Computed values

frankdicksonite (barium fluoride)
functional: GW (G0W0 from PBE)
computed band gap: 9.5 eV
lab value: band gap = 10.59 eV (fluorite, low temperature)

anti-Ruddlesden–Popper Ca4Bi2O, +1.5% strain applied along the [001] axis
functional: PBEsol
mean transverse strain: -0.302 %

MoO3 in Ama2, on the lattice of CrO3
functional: r2SCAN+D3(BJ)
mean distance from the Mo site to its 4 nearest neighbours: 1.777 Å

NbW intermetallic in Cmmm, +1.5% strain along [010], no Poisson relaxation
functional: PBEsol
mean distance to the nearest neighbour: 2.779 Å
shortest distance from W to its first shell of neighbours: 2.779 Å
longest distance from W to its first shell of neighbours: 2.796 Å

Pb7 Se1 Te6 in C2/m
functional: PET-OMat-S (machine-learned potential)
volume: 35 Å³/atom

VOBr (vanadium(III) oxybromide), two-dimensional crystal, strained +2% along both in-plane axes
functional: revPBE
net magnetic moment: 0.7 μB/atom

TiF3 (titanium trifluoride) in Pm-3m
functional: SCAN
density of states within about 0.4 eV of the Fermi level: 0.511 states/eV per atom
spin polarisation near the Fermi level: 99.85 %
largest spin moment on one atom: 0.930 μB

Co1 Ge1 Si1 Zr1 in Pm
functional: PBEsol
volume: 15 Å³/atom

ordered Sn0.5Ge0.5O2 in Cmmm
functional: HSE06@PBE
computed smallest direct gap: 2.761 eV

silver scandium sulfide AgScS2 in R3m
functional: r2SCAN
computed smallest direct gap: 2.278 eV

C1 Mo1 N1 Nb1 in R3m, (0001) biaxial strain, ε = -2%
functional: WC
density of states within about 0.2 eV of the Fermi level: 0.380 states/eV per atom
mean Fermi velocity: 5.396 10⁵ m/s
energy relative to the unstrained cell: 15.72 meV/atom
mean in-plane stress, positive in tension: -11.57 GPa

NaLiTaNbO6 in R3, -0.5% uniaxial strain along [1-100]
functional: PET-MAD-S 1.6 (machine-learned potential)
volume: 11 Å³/atom